Calculated properties

With DFT-r2SCAN, we obtain for HfVSi (P4/nmm) a lattice constant a of 3.645 Å and a lattice constant c of 7.148 Å. In the lab, it shows a = 3.662, c = 7.135 Å (PbFCl type).